PBE0-D3(BJ)//ωB97X-D3(BJ) run on gas-phase dissociative electron attachment e⁻ + nBu → nPr + CH2⁻, parent molecule: butyl radical (remark: not checked against measurements) finished: thermochemical reaction threshold ΔE(0 K) = 3.61 eV